DFT results

compound & case & method & remark & result \\
\hline
supported Mn_2 cluster on bare m-HfO2(-111) & lowest form found, unreacted with the surface & DFT (PBEsol) & the same calculation in r2SCAN+rVV10 missed its lab check & binding energy per atom against free atoms (positive if bound) 1.97 eV \\
Nb5 cluster adsorbed on monolayer MoS2 & lowest form found, unreacted with the surface & rev-vdW-DF2 & the same calculation in r2SCAN+rVV10 missed its lab check; rests on an intact structure that is metastable against reacting with the surface; the program warned about an electronic state & binding energy per atom against free atoms (positive if bound) 5.12 eV \\
a 4-atom Al cluster on monolayer WSe2 & lowest form found, unreacted with the surface & HSE06+D3(BJ)//r²SCAN+rVV10 & the same calculation in r2SCAN+rVV10 missed its lab check & binding energy per atom against free atoms (positive if bound) 2.11 eV; energy to split into adsorbed clusters of 2 and 2 atoms 2.11 eV \\
6-atom Nb nucleus on a Ru(0001) substrate & lowest form found, unreacted with the surface & DFT (PBEsol) & the same calculation in r2SCAN+rVV10 missed its lab check; a larger cell may hold a lower, longer shape; the program warned about an electronic state & binding energy per atom against free atoms (positive if bound) 7.52 eV \\